First-principles data

hydroxylated α-quartz SiO₂(101̄0) with 7.6 vicinal silanols nm⁻², etch step (*O)SiF3 + HCl(g) → *OH + SiClF3(g) (HCl breaking the last Si-O back bond; once the site has reacted with 2 HF), in-plane cell area of 1.31 nm² by HSE06-D3(BJ)//r2SCAN+rVV10 (remark: r2SCAN+rVV10 missed its lab check on barriers; a higher saddle may lie on the way) => intrinsic activation barrier (referenced to the adsorbed reactants) 1.40 eV, TS energy relative to isolated reactants 1.01 eV, reverse activation energy relative to the adsorbed products 1.01 eV
amorphous In-Ga-Zn oxide (In:Ga:Zn = 2:1:3), O atom (bonded to 3 In and 1 Zn; 3.06 Å from the defect) at an O vacancy holding one H (charge -1; as H on metal; the missing O was bonded to 2 In and 2 Zn; nearest metals In at 2.2 Å, In at 2.3 Å, Zn at 2.4 Å, Ga at 2.9 Å and Zn at 3.0 Å) by r²SCAN (remark: such values missed their lab check; a learned potential made the glass; it may ionize in a larger cell; metals trap two of the electrons, and in HSE06 such forms are almost never as stable as charge +1) => ¹⁷O C_Q 2.35 MHz, η (EFG) 0.42
NiAl (space group Pm3̄m, #221), niobium diffusion by exchange with a vacancy, substitutional on the Al site, paired with V_Al by r²SCAN (remark: in the lowest pair an atom of Ni has filled the Al vacancy and left its own site empty) => Q_Bader(Nb), lowest-energy state 1.15 e, Nb magnetic moment in the lowest-energy configuration 0 μ_B, ΔV_rel (ground state) -1.0 Å³, shortest Nb-Ni distance in the lowest-energy state 2.47 Å, shortest Nb-Al distance in the lowest-energy state 2.87 Å
amorphous Ga-Zn oxide (Ga:Zn = 1:2), Zn atom (bonded to 4 O at 1.90 to 2.04 Å), defect-free, quenched sample 3 by HSE06 on r2SCAN geometries (remark: such values missed their lab check; a learned potential made the glass) => ⁶⁷Zn quadrupolar coupling constant C_Q -15.3 MHz